Calculated properties

Task: estimate the TASK result for (W_Ga + F) near the a-SiO2/a-InGaZnO4 interface (model 2) (2.5 Å into the amorphous InGaZnO4 from interface 1) (remark: one site in one model; shallow levels aren't counted; includes a wider rearrangement of the stack).
Answer: stable charge state at the VBM of amorphous InGaZnO4 2 e and stable charge state at the CBM of amorphous InGaZnO4 1 e